Calculated properties

CoNi2Cu5 in Pm by r2SCAN+rVV10 -> density of states within about 0.4 eV of the Fermi energy 0.646 states/eV per atom, spin polarisation of the electronic states near the Fermi level -49.14 %, largest atomic spin magnetic moment 2.020 μB
ScTi3Co4Ni4 in Cm by DFT-PBEsol -> net magnetization 0.08 μB per atom
tetragonal Ti4CrGa3 intermetallic in I4/mmm, vanadium-on-Ti substitution, 1 in every 16 substituted by DFT (r2SCAN) -> density of states within about 0.4 eV of the Fermi energy 0.669 states/eV per atom
rhombohedral Pb2BaC2O6F2 in R-3m, two-dimensional structure, 2-layer stack by HSE12s -> conduction band minimum below the vacuum level 1.05 eV
tetragonal SrIr4In6 intermetallic in I-42m, (001) surface plane, 10.0 Å slab by DFT (r2SCAN) -> calculated bandgap 0.00 eV
tetragonal Cu4La3P4O2(101) slab in I4/mmm, 11.8 Å slab by DFT (r2SCAN) -> density of states within about 0.2 eV of the Fermi energy 0.298 states/eV per atom
V3Ru3Ga2 in R3m, (11-20) surface, 4.2 Å film by hybrid DFT (HSE06) -> density of states within about 0.2 eV of the Fermi energy 0.427 states/eV per atom
tetragonal VCr8 intermetallic in I4/mmm, (100) surface plane, 8.5 Å slab by DFT (r2SCAN) (remark: doubtful: a missing or small moment may come from starting with too little spin, or none) -> vacuum work function 4.32 eV
monoclinic thallium gold iodide (TlAuI6) in C2/m, (100) surface plane, 7.2 Å slab by DFT (LDA) -> vacuum work function 5.97 eV
rhombohedral MgLaPt4Al2 intermetallic in R-3m, Cd-on-Al substitution (Cd_Al), 1 in every 8 substituted by DFT-PBEsol -> density of states within about 0.4 eV of the Fermi energy 0.395 states/eV per atom
monoclinic potassium tetrachloroferrate(III) (KFeCl4) in P21/c, (001) surface plane, 4.9 Å slab by hybrid DFT (HSE06) -> IP 8.48 eV
ScCoAl5 in P4/mmm, Fe substituting for Co, 1 in 4 by TM -> ΔE_sub 0.57 eV
trigonal Ga4In2P3Sb3 in P3m1, neutral Sb antisite on the In site (Sb_In) (next to 3 P and 1 Sb), supercell of 48 atoms by r2SCAN+D3(BJ)+SOC -> calculated gap between the highest occupied and lowest unoccupied levels 0.000 eV
hexagonal nickel cobalt germanide (NiCo2Ge2) in P-6m2 by DFT (r2SCAN) (remark: not the ground state) -> a-axis length 3.913 Å, unit-cell parameter c 4.835 Å
RuIr3 in I4/mmm, Fe substituting for Ir (site 2 of 2), 1 in 24 by r2SCAN+rVV10 -> density of states within about 0.4 eV of the Fermi energy 0.834 states/eV per atom, spin polarisation of the electronic states near the Fermi level -0.96 %, largest atomic spin magnetic moment 3.135 μB
tetragonal W2Ir9Ni intermetallic in P4/mmm, neutral Ir antisite on the Ni site (Ir_Ni), 48-atom cell, μi = μi(pure element) by DFT (r2SCAN) -> defect formation energy 0.20 eV